Calculated properties

- Pr2SbO5F (P21/c): r²SCAN per-atom electron population of the occupied Pr(5d) states 1.1, Pr 5d-band center vs. VBM (occupied states) -2.58 eV, per-atom electron population of the occupied Sb(5s) states 0.7, Sb 5s-band center vs. VBM (occupied states) -7.36 eV, per-atom electron population of the occupied Sb(5p) states 1.1, Sb 5p-band center vs. VBM (occupied states) -4.11 eV
- CaLaRhPd (Amm2, no. 38): r²SCAN per-atom electron population of the occupied La(5d) states 2.2, barycentre of the filled part of the La 5d band referenced to the Fermi energy -2.01 eV, per-atom electron population of the occupied La(4f) states 0.2, barycentre of the filled part of the La 4f band referenced to the Fermi energy -1.57 eV, per-atom electron population of the occupied Rh(4d) states 8.6, barycentre of the filled part of the Rh 4d band referenced to the Fermi energy -1.81 eV
- Ti4Zn2In3 (C2/m): r²SCAN per-atom electron population of the occupied Ti(3d) states 3.0, barycentre of the filled part of the Ti 3d band referenced to the Fermi energy -1.44 eV, per-atom electron population of the occupied Zn(3d) states 9.9, barycentre of the filled part of the Zn 3d band referenced to the Fermi energy -7.37 eV, per-atom electron population of the occupied In(5s) states 1.2, barycentre of the filled part of the In 5s band referenced to the Fermi energy -6.25 eV
- Mg2ZrZn (Pmmm): r²SCAN per-atom electron population of the occupied Zr(4d) states 3.9, barycentre of the filled part of the Zr 4d band referenced to the Fermi energy -1.30 eV, per-atom electron population of the occupied Zn(3d) states 10, barycentre of the filled part of the Zn 3d band referenced to the Fermi energy -6.98 eV
- HfTiRuRh (F-43m, no. 216): r²SCAN per-atom electron population of the occupied Hf(5d) states 2.9, barycentre of the filled part of the Hf 5d band referenced to the Fermi energy -3.49 eV, per-atom electron population of the occupied Ti(3d) states 2.7, barycentre of the filled part of the Ti 3d band referenced to the Fermi energy -2.79 eV, per-atom electron population of the occupied Ru(4d) states 7.4, barycentre of the filled part of the Ru 4d band referenced to the Fermi energy -3.13 eV
- BaTiIrO6 (P312, no. 149): r²SCAN per-atom electron population of the occupied O(2p) states 4.9, O 2p-band center vs. VBM (occupied states) -2.92 eV
- C10H12ClNO2 (P-1, no. 2): r2SCAN+rVV10 per-atom electron population of the occupied C(2p) states 2.7, C 2p-band center vs. VBM (occupied states) -5.75 eV, per-atom electron population of the occupied H(1s) states 0.7, H 1s-band center vs. VBM (occupied states) -6.30 eV, per-atom electron population of the occupied O(2p) states 4.5, O 2p-band center vs. VBM (occupied states) -5.12 eV
- KNi2P2 (C2/m, no. 12): r²SCAN per-atom electron population of the occupied K(3p) states 6.0, barycentre of the filled part of the K 3p band referenced to the Fermi energy -15.01 eV, per-atom electron population of the occupied Ni(3d) states 8.9, barycentre of the filled part of the Ni 3d band referenced to the Fermi energy -2.66 eV, per-atom electron population of the occupied P(3p) states 3.9, barycentre of the filled part of the P 3p band referenced to the Fermi energy -4.31 eV
- C8H12N2O6 (P2_1/c, no. 14): r2SCAN+rVV10 per-atom electron population of the occupied C(2p) states 2.5, C 2p-band center vs. VBM (occupied states) -4.88 eV, per-atom electron population of the occupied H(1s) states 0.5, H 1s-band center vs. VBM (occupied states) -5.61 eV, per-atom electron population of the occupied O(2p) states 4.8, O 2p-band center vs. VBM (occupied states) -3.64 eV
- CrRh5Zn2 (I4/mmm, no. 139): r²SCAN per-atom electron population of the occupied Cr(3d) states 4.9, barycentre of the filled part of the Cr 3d band referenced to the Fermi energy -2.32 eV, per-atom electron population of the occupied Rh(4d) states 8.4, barycentre of the filled part of the Rh 4d band referenced to the Fermi energy -2.79 eV, per-atom electron population of the occupied Zn(3d) states 10, barycentre of the filled part of the Zn 3d band referenced to the Fermi energy -7.20 eV
- La3PdAg2 (Cmmm, no. 65): r²SCAN per-atom electron population of the occupied La(5d) states 2.2, barycentre of the filled part of the La 5d band referenced to the Fermi energy -1.83 eV, per-atom electron population of the occupied La(4f) states 0.2, barycentre of the filled part of the La 4f band referenced to the Fermi energy -1.70 eV, per-atom electron population of the occupied Pd(4d) states 9.2, barycentre of the filled part of the Pd 4d band referenced to the Fermi energy -3.34 eV
- RbTl2InCl4 (P2/m, no. 10): r2SCAN+rVV10 per-atom electron population of the occupied Rb(4p) states 6.0, Rb 4p-band center vs. VBM (occupied states) -10.23 eV, per-atom electron population of the occupied Tl(6s) states 1.9, Tl 6s-band center vs. VBM (occupied states) -4.13 eV, per-atom electron population of the occupied Tl(6p) states 0.7, per-atom electron population of the occupied In(5s) states 1.9
- C4H14F4N2O2V (P-1, no. 2): r2SCAN+rVV10 per-atom electron population of the occupied N(2p) states 3.1, N 2p-band center vs. VBM (occupied states) -8.31 eV, per-atom electron population of the occupied H(1s) states 0.5, H 1s-band center vs. VBM (occupied states) -7.23 eV, per-atom electron population of the occupied V(3d) states 2.9, V 3d-band center vs. VBM (occupied states) -3.77 eV
- C12H14Cl2Te (P-1, no. 2): r2SCAN+rVV10 per-atom electron population of the occupied C(2p) states 3.2, per-atom electron population of the occupied H(1s) states 0.7, H 1s-band center vs. VBM (occupied states) -4.69 eV, per-atom electron population of the occupied Te(5s) states 1.7, Te 5s-band center vs. VBM (occupied states) -10.74 eV, per-atom electron population of the occupied Te(5p) states 2.9
- TaMnFeAl (F-43m): r²SCAN per-atom electron population of the occupied Ta(5d) states 4.2, barycentre of the filled part of the Ta 5d band referenced to the Fermi energy -2.65 eV, per-atom electron population of the occupied Mn(3d) states 5.7, barycentre of the filled part of the Mn 3d band referenced to the Fermi energy -2.99 eV, per-atom electron population of the occupied Fe(3d) states 6.8, barycentre of the filled part of the Fe 3d band referenced to the Fermi energy -2.66 eV
- Pd14AgZn (Amm2): r²SCAN per-atom electron population of the occupied Pd(4d) states 9.3, barycentre of the filled part of the Pd 4d band referenced to the Fermi energy -2.50 eV, per-atom electron population of the occupied Ag(4d) states 9.8, barycentre of the filled part of the Ag 4d band referenced to the Fermi energy -4.42 eV, per-atom electron population of the occupied Zn(3d) states 10, barycentre of the filled part of the Zn 3d band referenced to the Fermi energy -7.00 eV
- LiAcPd2Ge2 (P-3m1, no. 164): r²SCAN per-atom electron population of the occupied Ac(6d) states 2.1, barycentre of the filled part of the Ac 6d band referenced to the Fermi energy -2.64 eV, per-atom electron population of the occupied Ac(5f) states 0.4, barycentre of the filled part of the Ac 5f band referenced to the Fermi energy -2.92 eV, per-atom electron population of the occupied Pd(4d) states 9.3, barycentre of the filled part of the Pd 4d band referenced to the Fermi energy -3.53 eV
- Mg2Pd2Si3 (C2/m): r²SCAN per-atom electron population of the occupied Pd(4d) states 9.3, barycentre of the filled part of the Pd 4d band referenced to the Fermi energy -4.57 eV, per-atom electron population of the occupied Si(3p) states 3.2, barycentre of the filled part of the Si 3p band referenced to the Fermi energy -4.21 eV
- Ba3Zn2Sn7 (Cmmm): r²SCAN per-atom electron population of the occupied Ba(5p) states 6.0, barycentre of the filled part of the Ba 5p band referenced to the Fermi energy -13.85 eV, per-atom electron population of the occupied Zn(3d) states 10, barycentre of the filled part of the Zn 3d band referenced to the Fermi energy -7.75 eV, per-atom electron population of the occupied Sn(5s) states 1.7, barycentre of the filled part of the Sn 5s band referenced to the Fermi energy -7.12 eV
- AmZnSbO (P4/nmm, no. 129): r²SCAN per-atom electron population of the occupied Sb(5s) states 1.7, barycentre of the filled part of the Sb 5s band referenced to the Fermi energy -9.40 eV, per-atom electron population of the occupied Sb(5p) states 4.1, barycentre of the filled part of the Sb 5p band referenced to the Fermi energy -2.70 eV, per-atom electron population of the occupied O(2p) states 4.7, barycentre of the filled part of the O 2p band referenced to the Fermi energy -4.38 eV
- BaDyFe4O7 (P2_1, no. 4): r2SCAN+U per-atom electron population of the occupied Ba(5p) states 5.9, Ba 5p-band center vs. VBM (occupied states) -12.58 eV, per-atom electron population of the occupied Dy(5d) states 1.2, Dy 5d-band center vs. VBM (occupied states) -4.32 eV, per-atom electron population of the occupied Fe(3d) states 6.1, Fe 3d-band center vs. VBM (occupied states) -4.25 eV
- C7H13Cl2N3O2 (P2_1, no. 4): r2SCAN+rVV10 per-atom electron population of the occupied N(2p) states 3.7, N 2p-band center vs. VBM (occupied states) -6.56 eV, per-atom electron population of the occupied Cl(3p) states 5.7, Cl 3p-band center vs. VBM (occupied states) -0.52 eV
- ScFe6Sn6 (P6/mmm): r²SCAN per-atom electron population of the occupied Sn(5p) states 3.0, barycentre of the filled part of the Sn 5p band referenced to the Fermi energy -3.88 eV
- Ba2GdO4 (I4/mmm, no. 139): r²SCAN per-atom electron population of the occupied O(2p) states 5.0, barycentre of the filled part of the O 2p band referenced to the Fermi energy -1.63 eV
- Ta2NbFe8Ga (P3m1): r²SCAN per-atom electron population of the occupied Ga(4s) states 1.2, barycentre of the filled part of the Ga 4s band referenced to the Fermi energy -7.38 eV, per-atom electron population of the occupied Ga(4p) states 2.7, barycentre of the filled part of the Ga 4p band referenced to the Fermi energy -3.80 eV
- Au4InGa2 (R-3m): r²SCAN per-atom electron population of the occupied Au(5d) states 9.6, barycentre of the filled part of the Au 5d band referenced to the Fermi energy -4.82 eV, per-atom electron population of the occupied In(5s) states 1.4, barycentre of the filled part of the In 5s band referenced to the Fermi energy -5.70 eV, per-atom electron population of the occupied In(5p) states 2.1, barycentre of the filled part of the In 5p band referenced to the Fermi energy -3.43 eV
- C2H2F3NO (P212121): r2SCAN+rVV10 per-atom electron population of the occupied N(2p) states 3.6, N 2p-band center vs. VBM (occupied states) -4.71 eV, per-atom electron population of the occupied F(2p) states 5.2, F 2p-band center vs. VBM (occupied states) -5.25 eV
- LiAuBr4 (P2_1/c, no. 14): r2SCAN+rVV10 per-atom electron population of the occupied Au(5d) states 9.2, Au 5d-band center vs. VBM (occupied states) -3.79 eV, per-atom electron population of the occupied Br(4p) states 5.4, Br 4p-band center vs. VBM (occupied states) -1.75 eV
- Y2Ni4PdAs3 (P-4m2, no. 115): r²SCAN per-atom electron population of the occupied Y(4d) states 2.2, barycentre of the filled part of the Y 4d band referenced to the Fermi energy -2.95 eV, per-atom electron population of the occupied Ni(3d) states 8.9, barycentre of the filled part of the Ni 3d band referenced to the Fermi energy -2.01 eV, per-atom electron population of the occupied Pd(4d) states 9.3, barycentre of the filled part of the Pd 4d band referenced to the Fermi energy -3.31 eV
- CeMnAl2 (Cmcm, no. 63): r²SCAN per-atom electron population of the occupied Al(3p) states 2.1, barycentre of the filled part of the Al 3p band referenced to the Fermi energy -2.83 eV
- SnVF4 (Cmmm): r2SCAN+U per-atom electron population of the occupied Sn(5s) states 1.8, Sn 5s-band center vs. VBM (occupied states) -5.46 eV, per-atom electron population of the occupied Sn(5p) states 0.7, Sn 5p-band center vs. VBM (occupied states) -7.00 eV, per-atom electron population of the occupied V(3d) states 3.4, V 3d-band center vs. VBM (occupied states) -0.86 eV
- Ca2Ag3Al5 (Ibam, no. 72): r²SCAN per-atom electron population of the occupied Ag(4d) states 9.7, barycentre of the filled part of the Ag 4d band referenced to the Fermi energy -5.63 eV, per-atom electron population of the occupied Al(3p) states 2.6, barycentre of the filled part of the Al 3p band referenced to the Fermi energy -2.75 eV